Simulation summary

wurtzite AlN with Zn on 12.5% of the cation sites and Sn on 12.5% of the cation sites, stress-free, one quasi-random Al36Zn6Sn6N48 cell, lowest unconstrained path found for polarization reversal in 48 formula units; HSE06 on r²SCAN+rVV10 geometries; theoretical band gap (at the transition state): 2.51 eV
Nd-doped tetragonal (P42/nmc) HfO₂ with Nd on 6.25% of cation sites and compensating vacancies on 1.56% of O sites, coherent with the (111) plane of the polar phase at 0% biaxial strain, in its own most stable orientation, one SQS supercell (Hf₃₀Nd₂O₆₃); HSE06 on r²SCAN+rVV10 geometries (remark: not checked against measurements; the tetragonal cell is distorted, and is tetragonal only on average; 4f levels left out); theoretical band gap (counting any defect levels): 5.87 eV
polar orthorhombic (Pca21) ZrO2 with N on 3.12% of the anion sites and compensating vacancies on 1.56% of the O sites, (001) film at +2% biaxial strain, Zr32O61N2 cell, lowest unconstrained path found for polarization reversal in 32 formula units; HSE06 on r²SCAN+rVV10 geometries; theoretical band gap (at the transition state): 4.61 eV
La- and Nb-codoped o-HfO₂ (Pca2₁), La at 6.25% and Nb at 6.25% of the cation sublattice, coherent with the (001) plane of the polar phase at -2% biaxial strain, in its own most stable orientation, one SQS supercell (Hf₂₈La₂Nb₂O₆₄); r2SCAN (remark: not checked against measurements); theoretical band gap (counting any defect levels): 3.48 eV
Li+V co-substituted AlN in the zinc blende structure (cation site fractions: Li 8.33%, V 8.33%), zero external stress, random alloy modelled by one Al₄₀Li₄V₄N₄₈ SQS; PBEsol (remark: the same calculation in HSE06 missed its lab check; an electronic state is unsure; a structure has almost no gap, so the k-mesh may be too coarse); theoretical band gap (counting any defect levels): 0.02 eV
layered hexagonal (held flat) Zn0.67Mg0.33O with In on 4.17% of the cation sites and compensating vacancies on 2.08% of the cation sites, stress-free, one quasi-random Zn29Mg16In2O48 cell; HSE06 on r²SCAN+rVV10 geometries (remark: this method missed its lab check); theoretical band gap (counting any defect levels): 2.99 eV
polar orthorhombic (Pca21) HfO2 with Y on 6.25% of the cation sites and W on 3.12% of the cation sites, stress-free, one quasi-random Hf29Y2WO64 cell, uniform polarization reversal with oxygen crossing the cation planes, through Pbcm; HSE06 on r²SCAN+rVV10 geometries; theoretical band gap (at the transition state): 3.88 eV
Hf₀.₅Zr₀.₅O₂:Gd,F (P21/c monoclinic) with 12.5% cation-site Gd and 6.25% anion-site F, zero external stress, random alloy modelled by one Hf₁₄Zr₁₄Gd₄O₆₀F₄ SQS; r2SCAN (remark: not checked against measurements; 4f levels left out); theoretical band gap (counting any defect levels): 4.47 eV